DFT-r2SCAN gives Sr2Zn2SnN4 [R-3m] a shear modulus of 79 GPa and a Young's modulus of 197 GPa. DFT-r2SCAN predicts that MnAl3 [Pm-3m] has a shear modulus of 65 GPa.